Calculated properties

According to r2SCAN, Au₃CuF₉ (C222₁) has a μ0M of 0.061 T. According to r2SCAN+U, MnRhO4 (P21/c) has a μ0M of 0.39 T and a spin polarization ratio at the Fermi level of 99 %.